First-principles data

orthorhombic yttrium scandium gallium nitride Y2ScGaN4 [Cmmm] was studied in DFT-r2SCAN, where its formation enthalpy equals -1.4 eV atom⁻¹.
Within DFT-HSE06, orthorhombic Ge2Si3 [Imma] ((010) biaxial strain, ε∥ = +2%, ε⊥ = 0) is found to have a theoretical VBM–CBM gap of 1.0 eV.
hexagonal Pt-Cu compound PtCu15 [P-6m2] was studied in DFT-r2SCAN, where its volumetric mass density equals 10.13 g cm⁻³, its mean NN distance equals 2.531 Å, its unit-cell edge length a equals 5.094 Å, its cell length c equals 8.375 Å and its average distance from the Cu site to its 12 nearest neighbors equals 2.552 Å.
Within DFT-PBEsol, rhombohedral Sc-Au-Cd compound Sc2Au2Cd3 [R-3m] (biaxially strained by -2.4% in the (0001) plane) is found to have a volume of 19 Å³ per atom.